Computed values

We ran DFT (LDA) on orthorhombic Al₃Mg₅ (space group Amm2) (remark: doubtful: it includes the strain energy of another functional's geometry) and found that its enthalpy of mixing ΔH_mix with respect to pure P63/mmc magnesium and P63/mmc aluminum is 0.667 meV atom⁻¹.